When WTa2Se6 (P-6m2) is calculated with DFT (r2SCAN), the electronic DOS in a window of about ±0.2 eV centered on the Fermi energy is 0.537 states/eV per atom.